| compound | case | method | remark | result |
|---|---|---|---|---|
| gas-phase reaction Ti(MeCp)H3 → Ti(MeCp)H2 + H | - | ωB97M(2)//PBE0-D3(BJ) | not checked against measurements | bond dissociation enthalpy at 298 K 240.8 kJ/mol |
| gas-phase reaction GeH2(AsH3) → GeH2 + AsH3 | - | PBE0-D3(BJ) | not checked against measurements | bond dissociation enthalpy at 298 K 81.0 kJ/mol; reaction entropy at 298 K and 1 bar 128 J/(mol K) |
| gas-phase reaction HfI3 → HfI2 + I | - | r2SCAN-D4//PBE0-D3(BJ) | not checked against measurements | bond dissociation enthalpy at 298 K 367.5 kJ/mol |
| the gas-phase reaction NbCl4(hmds) → NbCl4 + hmds | hmds: bis(trimethylsilyl)amido | ωB97M(2)//PBE0-D3(BJ) | not checked against measurements | bond dissociation enthalpy at 298 K 322.8 kJ/mol |
| gas-phase reaction NbPhF4 → NbF4 + Ph | - | r2SCAN-D4//PBE0-D3(BJ) | not checked against measurements | bond dissociation enthalpy at 298 K 271.9 kJ/mol |
| gas-phase reaction Zn(acac)2(thf) → Zn(acac)2 + THF | acac: acetylacetonato, thf: tetrahydrofuran | r2SCAN-D4//PBE0-D3(BJ) | not checked against measurements | bond dissociation enthalpy at 298 K 25.3 kJ/mol |
| gas-phase reaction V(tBu)4 → V(tBu)3 + tBu | - | ωB97M(2)//PBE0-D3(BJ) | - | bond dissociation enthalpy at 298 K 161.6 kJ/mol |
| gas-phase reaction Rh(acac)(C4H6) → Rh(acac) + butadiene | C4H6: butadiene, acac: acetylacetonato | PBE0-D3(BJ) | not checked against measurements; a ground state's spin is unsure | bond dissociation enthalpy at 298 K 304.7 kJ/mol; reaction entropy at 298 K and 1 bar 195 J/(mol K) |